First-principles data

| compound | functional | remark | result |
|---|---|---|---|
| glassy 65.5ZnO–21.2In2O3–13.3WO3 (mol%) | r2SCAN+rVV10 | a learned potential made the glass | density (d) 6.504 g/cm3; E 98.4 GPa; average cation CN 4.92; mean bond length ⟨d⟩ 2.047 Å; ΔEf -1.77 eV atom⁻¹ |
| glassy 73.4SnO2–22.2Ga2O3–4.4In2O3 (mol%) | r2SCAN+rVV10 | a learned potential made the glass | density (d) 6.190 g/cm3; E 130 GPa; average cation CN 5.41; mean bond length ⟨d⟩ 2.023 Å; ΔEf -1.82 eV atom⁻¹ |
| glassy La0.39Hf0.33Zr0.28O0.847N0.639 | r2SCAN+rVV10 | a learned potential made the glass | density (d) 7.079 g/cm3; E 111 GPa; average cation CN 5.88; mean bond length ⟨d⟩ 2.292 Å; ΔEf -2.79 eV atom⁻¹ |
| glassy 58.1SnO2–30.2SiO2–11.7In2O3 (mol%) | r2SCAN+rVV10 | a learned potential made the glass | density (d) 5.562 g/cm3; E 109 GPa; average cation CN 5.31; mean bond length ⟨d⟩ 1.996 Å; ΔEf -2.06 eV atom⁻¹ |
| glassy 41La2O3–23Al2O3–36.1SiO2 (mol%) | a learned potential | - | mass per unit volume 4.711 g/cm3; number density n 67.97 atoms/nm³; average cation coordination 5.61 |
| glassy 62SiO2–38SrO (mol%) | r2SCAN+rVV10 | a learned potential made the glass | density (d) 3.349 g/cm3; E 68.2 GPa; average cation CN 5.10; mean bond length ⟨d⟩ 2.130 Å; ΔEf -3.15 eV atom⁻¹ |
| glassy 80HfO2–20BaO (mol%) | r2SCAN+rVV10 | a learned potential made the glass | density (d) 8.402 g/cm3; E 114 GPa; average cation CN 6.56; mean bond length ⟨d⟩ 2.275 Å; ΔEf -3.68 eV atom⁻¹ |
| glassy Ge33In18Te49 | r2SCAN+rVV10 | a learned potential made the glass | density (d) 5.616 g/cm3; E 28.4 GPa; mean number of nearest neighbours 3.24; mean bond length ⟨d⟩ 2.763 Å; ΔEf -0.0709 eV atom⁻¹ |
| glassy Sb28Ag20Se52 | r2SCAN+rVV10 | a learned potential made the glass | density (d) 5.928 g/cm3; E 23.9 GPa; mean number of nearest neighbours 3.55; mean bond length ⟨d⟩ 2.698 Å; ΔEf -0.157 eV atom⁻¹ |
| glassy B0.67Mg0.33O0.64N0.463 | r2SCAN+rVV10 | a learned potential made the glass | density (d) 2.362 g/cm3; E 88.0 GPa; average cation CN 3.59; mean bond length ⟨d⟩ 1.700 Å; ΔEf -1.94 eV atom⁻¹ |
| glassy 82SiO2–18ZnO (mol%) | r2SCAN+rVV10 | a learned potential made the glass | density (d) 2.576 g/cm3; E 63.8 GPa; average cation CN 3.98; mean bond length ⟨d⟩ 1.681 Å; ΔEf -2.77 eV atom⁻¹ |
| glassy Sb19S43Se38 | r2SCAN+rVV10 | a learned potential made the glass | density (d) 3.835 g/cm3; E 14.6 GPa; mean bond length ⟨d⟩ 2.398 Å; ΔEf -0.0191 eV atom⁻¹ |